We ran PBE+D3(BJ) on monoclinic Zr2TiMoSe8 in P2/m and found that its unit cell dimension a is 6.152 angstrom, its b is 3.550 angstrom, its c-axis length is 11.96 angstrom, its D_calc is 6.091 g/cm³, its average nearest-neighbour interatomic distance is 2.586 angstrom and its conventional-cell β is 90.06 deg.